{"formula": "Ta2NbSi6", "sg": "C222", "case": "(001) surface, 6.6 Å film", "xc": "PBEsol", "WF [eV]": 4.24}
{"formula": "SrI2 (strontium diiodide)", "sg": "Fm-3m, No. 225", "case": "neutral vacant Sr site, Sr-rich environment, 24 atoms per supercell", "xc": "PBE", "formation enthalpy [eV]": 6.36}